Calculated properties

We ran r2SCAN on HSE06 geometries on the N_O-Ca_Hf complex in monoclinic HfO2 (charge +2, spin 1/2, on the O site with 3 Hf at a mean 2.08 Å, about C1 symmetry, nucleus: Hf with 7 O at 2.05 to 2.22 Å and 1 N at 2.60 Å, 2.6 Å from the atom with the most spin) and found that its net spin on the atom (in its Voronoi cell) is 0.013 electrons.